DFT results

CoPd6B3 [P63mc] was studied in r²SCAN, where its maximum atomic magnetic moment μ_max equals 1.57 Bohr magnetons, its saturation magnetisation μ_0M_s equals 0.15 T, its magnitude of the spin polarisation of the Fermi-level density of states equals 8 % and its energy gain of the FM state over the most stable alternative spin configuration equals 6 meV per magnetic atom. ThVO4 [I4_1/amd] was studied in r²SCAN, where its maximum atomic magnetic moment μ_max equals 0.71 Bohr magnetons, its saturation magnetisation μ_0M_s equals 0.00 T and its energy gain of the FM state over the most stable alternative spin configuration equals -5 meV per magnetic atom.